Calculations on H_i in low-density a-InGaZnO4 (ρ = 5.24 g/cm³) (sample-averaged value) with DD-PBE0 (remark: a learned potential made the glass; not checked against measurements; some of its traps are shallow in r2SCAN, and may ionise in a larger cell) yield a transition level below conduction band (+1/-1, between each charge's most stable site) of 0.21 eV.